Simulation summary

- Mo3Ru5 [P-6m2]: PET-MAD-S 1.6 (machine-learned potential) volume 14.3 Å³ per atom